Compound & Symmetry & expt. & Functional & N(E) within ~0.4 eV of E$_{F}$ [states/eV per atom] & Electron spin polarization in an energy window around E$_{F}$ [%] & Largest single-site spin moment (m$_{max}$) [μ_B] \\
\hline
Co$_{2}$MnGe & Fm$\bar{3}$m, #225 & ordered moment 3.6 μB (L21, for Mn) & r2SCAN+rVV10 & 0.372 & 60.91 & 3.222 \\